Simulation summary

B2GP-PLYP-D3(BJ)//ωB97X-D3(BJ) predicts that the gas-phase ion-pair formation e⁻ + MoCl5(SMe2) → MoCl4(SMe2)⁺ + Cl⁻ + e⁻ (remark: not checked against measurements) has a 0 K thermochemical threshold energy of 6.39 eV.

DFT-PBEsol predicts that the band of the symmetric Si-C stretch of CH3 bonded to Si (mixed with the motion of the slab's own bonds; one mode per cell) at the reacting site before the step O-H* + O-SiMe2(NMe2)* → (O)2SiMe2* + HNMe2 (earlier: SiMe2(NMe2)2 binds at O-H and loses NMe2 as HNMe2) on amorphous SiO2 with 4.1 OH per nm² (1.5 nm² cell) (remark: not checked against measurements; one small patch, and a learned potential made the glass; less sure, as it couples to atoms that were held) has an I_IR per cell (E ⊥ surface) of 4.0 km/mol.

DFT-r2SCAN predicts that an O atom (bonded to 2 In and 1 Ga; to 3 In and 1 Ga without the defect; 3.76 Å from the defect) at interstitial H (charge +1; as a hydroxyl; nearest metals Ga at 2.4 Å, In at 2.7 Å, Ga at 2.8 Å, In at 2.9 Å and In at 3.1 Å) in indium gallium oxide (amorphous, 1 In per 1 Ga) (remark: such values missed their lab check; a learned potential made the glass; includes a lasting rearrangement of the glass) has a ¹⁷O QCC (C_Q) of -3.01 MHz and an EFG tensor asymmetry of 0.74.

PBE0-D3(BJ) gives the gas-phase reaction V(NtBu)Et3 → V(NtBu)Et2 + Et a r(V-C), leaving ligand, reactant geometry of 2.019 Å, a Wiberg-Mayer bond order to the leaving group (total) of 0.84, a relaxed force constant (1/compliance constant) of the scissile bond of 196 N/m, a Bader fragment charge of the leaving ligand before dissociation of -0.40 e and a D_e to unrelaxed fragments of 267 kJ/mol.

DFT-r2SCAN predicts that a Hf atom (bonded to 8 O at 2.02 to 2.48 Å; 3.5 Å into the amorphous HfO2 from the electrode's outer plane) in a stack of TaN(001)/a-HfO₂/TaN(001) MIM structure with 4.8 added oxygen atoms per nm² (remark: one small model of the interface; the stack has a lower, rebuilt form) has a Bader charge on Hf in the ground state of 2.75 e.

r2SCAN+rVV10 predicts that a free-standing (100) film of 6 cation layers cut from antipolar orthorhombic (Pbca) HfO2 (indexed on a 10.0 × 5.2 × 5.0 Å cell, with 3 H2O taken up on each face per 26 Å² cell) (remark: the same calculation in HSE06 missed its lab check; some molecules are loosely bound and turn easily; sensitive to the arrangement of H; the k-mesh can miss a band edge) has a bulk-referenced ionization potential (average of the two surfaces) of 7.89 eV.

scalar-relativistic r2SCAN predicts that an isolated neutral P–Co atom pair (lowest electronic state found, positive if the Co end is positive) has a μ at 0.2 Å separation of -5.52 D, a μ at 0.25 Å separation of -4.30 D, a μ at 0.3 Å separation of -4.22 D, a μ at 0.35 Å separation of -3.80 D, a μ at 0.4 Å separation of -0.84 D and a μ at 0.45 Å separation of 1.36 D.

detailed balance with unit sticking on r2SCAN+rVV10//rev-vdW-DF2 predicts that AlF₃ adsorbed on CoAl(110) exposing both Al and Co atoms (remark: the same calculation in rev-vdW-DF2 missed its lab check on binding energies; the slab's lower magnetic state isn't used) has a log₁₀ of the desorption rate coefficient in s⁻¹ at 200 °C of -4.4, a log₁₀ of the desorption rate coefficient in s⁻¹ at 300 °C of -0.7 and a log₁₀ of the desorption rate coefficient in s⁻¹ at 400 °C of 1.8.

DFT-HSE06 gives w-GaN with 6.25% Si and 2.08% compensating vacancies on the cation sublattice (stress-free, one quasi-random Ga44Si3N48 cell) (remark: this method missed its lab check) a calculated bandgap energy (counting any defect levels) of 2.2 eV.

LAK on r2SCAN geometries predicts that the R3m phase of InGaZnO₄ with silicon impurities occupying 6.25% of the gallium lattice sites (7.7×10²⁰ per cm³) (crystal with Ga and Zn in separate layers, periodic array of neutral dopants, at the undoped r2SCAN lattice, no spin-orbit coupling) (remark: not checked against measurements) has an impurity scattering potential for electrons (rms matrix element times cell volume) at q = 0.60 Å⁻¹ and 1.09 eV from the conduction band edge of 8 eV Å³.

ωB97M-V//ωB97X-D3(BJ) predicts that the gas-phase electron-impact dissociative ionization COS + e⁻ → O⁺ + CS + 2e⁻ (remark: not checked against measurements; unsure, as CCSD(T) disagrees) has a 0 K thermochemical threshold energy of 20.77 eV.

transition-state theory on PBEsol with r2SCAN+rVV10's prefactor gives one adsorbed Mo atom at a step along the close-packed direction of Mo(110) with an alternating Mo–Ru edge (remark: the same calculation in r2SCAN+rVV10 missed its lab check on barriers; the added element's arrangement is assumed; the prefactor is assumed, and may be tenfold off) a step-edge exchange rate per path for adatom descent at 25 °C of 14000 s⁻¹, a step-edge exchange rate per path for adatom descent at 100 °C of 620000 s⁻¹, a step-edge exchange rate per path for adatom descent at 250 °C of 4.7e+07 s⁻¹ and a step-edge exchange rate per path for adatom descent at 400 °C of 5.1e+08 s⁻¹.

ωB97M(2)//PBE0-D3(BJ) predicts that the gas-phase reaction TeClI → TeCl + I (remark: spin-orbit coupling is treated only roughly) has a ΔH_diss(298 K) of the bond of 156.0 kJ/mol.

PBE0-D4//rev-vdW-DF2 predicts that the sublimation 1/2 Ga2(hmds)2(Me)2(NH2)2(s) → GaC7H23N2Si2(g) (molecular crystal, space group P21/c, 2 formula units per primitive cell) (remark: the same calculation in rev-vdW-DF2 missed its lab check on differences between like compounds) has a vibrationless sublimation energy Δ_subE at 0 K of 168.0 kJ/mol and an enthalpy of sublimation at 298 K, estimated as the static sublimation energy minus 2RT of 163.1 kJ/mol.

DFT (LDA) gives polar orthorhombic (Pca21) HfO₂ with Mg on 3.12% of the cation sites and compensating vacancies on 1.56% of the O sites ((111) film at +2% biaxial strain, one quasi-random Hf31MgO63 cell, single domain, axis 1 the long one and 3 along the polarization as counted from fluorite) (remark: not checked against measurements) a stiffness coefficient C44 of 80 GPa, a stiffness coefficient C55 of 73 GPa and a stiffness coefficient C66 of 113 GPa.

rev-vdW-DF2 on r2SCAN+rVV10 geometries predicts that a lone silver (Ag) atom on free-standing pristine monolayer 1H-WSe₂, lattice stretched 2% in both in-plane directions (remark: the same calculation in r2SCAN+rVV10 missed its lab check) has an E_bind at the most favourable binding site, free-atom reference, positive when bound of 0.59 eV and an energy of the transition state for crossing the sheet, with the free atom as zero of 2.91 eV.

DFT-r2SCAN predicts that O vacancy with added F near the amorphous Al₂O₃/amorphous InGaZn₄O₇ interface (2.2 Å into the amorphous InGaZn4O7 from interface 1) (remark: one site in one model; a lower structure may be missing; not checked against measurements) has a reaction energy of passivation with F₂ as the atomic reservoir, E_F at midgap of amorphous InGaZn₄O₇ (negative if exothermic) of -4.81 eV and a defect passivation energy using HF precursor, 1/2 H₂ released, mid-gap Fermi level of amorphous InGaZn₄O₇ (negative = energy released) of -1.99 eV.

HSE06 on r2SCAN geometries predicts that an O atom (bonded to 2 In and 2 Zn at 1.97 to 2.20 Å) (the higher in coupling of 2 such) in indium zinc oxide (amorphous, 1 In per 2 Zn) (defect-free, quenched sample 1) (remark: such values missed their lab check; a learned potential made the glass) has a ¹⁷O QCC (C_Q) of 2.07 MHz.

transition-state theory on ωB97M-V//r2SCAN+rVV10 gives Hf(NO3)4 adsorbed on amorphous Ta₂O₅ with 4.7 OH/nm² (1.27 nm² cell, gas at 10 Pa) (remark: not checked against measurements; one patch of a glass that a learned potential made; the slab has a lower form) a log10 θ_eq of the intact molecule at 250 °C, neglecting reactions of 0.0.

ωB97M-V with measured sublimation enthalpies and rev-vdW-DF2's formation energy of the solid gives the reaction 2 Rh(acac)(CO)2(g) + 9 AlH(CH3)2(g) → Rh2Al9(s) + 2 CH3CCC(CH3)O(g) + 8 C2H2(g) + 6 CO(g) + 49/2 H2(g) (acac: acetylacetonate) (remark: this method missed its lab check) an enthalpy of reaction at 298 K of 22.04 eV.

r2SCAN-D4//ωB97X-D3(BJ) predicts that the gas-phase electron-impact dissociative ionization GaH₃(OH₂) + e⁻ → H⁺ + GaH₂(OH₂) + 2e⁻ (remark: not checked against measurements) has a 0 K thermochemical threshold energy of 17.00 eV.

DFT-r2SCAN predicts that a stack of Al2O3 on As-terminated GaAs(001) (interface 2, the lower As-terminated (001) face of GaAs against Al2O3) (remark: one small model of the interface; the same calculation in HSE06 missed its lab check) has a valence-band offset between GaAs and amorphous Al₂O₃, positive when the GaAs VBM is higher of 3.05 eV and a ΔE_C = E_C(a-Al₂O₃) − E_C(GaAs) of 0.47 eV.

ωB97M-V//r2SCAN+rVV10 predicts that the reaction H* + H* → H2(g) (recombinative desorption) at two bonded surface atoms (Ga-H and N-H) on otherwise bare GaN(112̄0) (1.14 nm² cell) (remark: r2SCAN+rVV10 missed its lab check on barriers) has an activation barrier of 2.30 eV and a backward barrier from the adsorbed products of 1.17 eV.

rev-vdW-DF2//r2SCAN+rVV10 predicts that the reaction EtOH → OEt* + H* (by O-H scission; EtOH = ethanol) on amorphous Al₂O₃ with 7.2 OH/nm² (1.11 nm² cell) (remark: not checked against measurements; one patch of a glass that a learned potential made; the product is barely a minimum; the slab has a lower form) has a ΔE_rxn (separated reactants → adsorbed products) of -0.52 eV.